DFT results

[r2SCAN+rVV10] pristine rhodium (111) substrate, surface Rh atom (bonded to 9 Rh, and to 2 C of the adsorbate; 0.1 Å above the adsorbate-free surface's top heavy atom) beside intact adsorbed C2H2, areal coverage of 1.01 per square nanometer: d_min(Rh–Rh) = 2.67 Å, upper end of the Rh–Rh bond-length range = 2.75 Å, Rh(surface)-C(adsorbate) bond distance = 2.14 Å